Calculated properties

## CsYZnTe3 in Cmcm, Ni_{Zn}, sublattice concentration 1/6
r2SCANh results
calculated HOMO-LUMO energy gap ΔEHL: 1.237 eV
net spin magnetisation per cell: 2 Bohr magnetons
largest on-site spin moment: 1.393 Bohr magnetons

## hexagonal perovskite BaNiO3, Br_{O}, 2.78% Br substitution
GW (G0W0@r2SCAN) results
calculated HOMO-LUMO energy gap ΔEHL: 1.195 eV

## NaNiAsO4 in P-1, V_{As} (q = 0), 42-atom host supercell
r2SCAN meta-GGA results
calculated HOMO-LUMO energy gap ΔEHL: 0.829 eV

## In4Ga4As5Sb3 in Amm2, Te_{Sb} (site 2 of 2), sublattice concentration 1/6
vdW-DF3-opt1 results
calculated HOMO-LUMO energy gap ΔEHL: 0.000 eV

## Ba3VO5 in I4/mcm, Sr_{Ba} (10-fold site), sublattice concentration 1/12
HSE12 results
calculated HOMO-LUMO energy gap ΔEHL: 3.081 eV
net spin magnetisation per cell: 4 Bohr magnetons
largest on-site spin moment: 0.914 Bohr magnetons

## Ag2SnTe3 in Fdd2, Bi_{Te} (site 1 of 3), sublattice concentration 1/12
DFT-LDA results
calculated HOMO-LUMO energy gap ΔEHL: 0.000 eV

## Bi10Se3 in R-3m, Cl substituting for Se (3-fold site), 1 in 12
HSE06+D3(BJ) results
calculated HOMO-LUMO energy gap ΔEHL: 0.000 eV

## Hf4TiS4Se6 in P3m1, neutral Hf vacancy (site 3 of 4), 45-atom cell
r2SCAN+D3(BJ) results
calculated HOMO-LUMO energy gap ΔEHL: 0.158 eV

## AgInSSe in I212121, Al substituting for In, 1 in 8
DFT-LDA results
calculated HOMO-LUMO energy gap ΔEHL: 0.140 eV

## RuAgF6 in P-31c, O_{F}, 2.78% O substitution
r2SCAN meta-GGA results
calculated HOMO-LUMO energy gap ΔEHL: 0.482 eV

## HgInAsSe in R3m, Cd_{In}, sublattice concentration 1/7
r2SCAN meta-GGA results
calculated HOMO-LUMO energy gap ΔEHL: 0.000 eV

## MgB4 in Pnma, Au_{B} (6-fold site), sublattice concentration 1/32
r2SCAN meta-GGA results
calculated HOMO-LUMO energy gap ΔEHL: 0.000 eV